Calculated properties

Formula	Symmetry	System	Method	Mean Fermi velocity [×10⁵ m/s]
BaIr2Si2	P21/c	r2SCAN structure, axes b < c < a	LAK	3.97